Calculated properties

When BaTe (Fm-3m) is measured, the bulk modulus is 30.5 GPa (rock-salt). At the rSCAN level, rock-salt BaTe shows a bulk modulus of 30 GPa.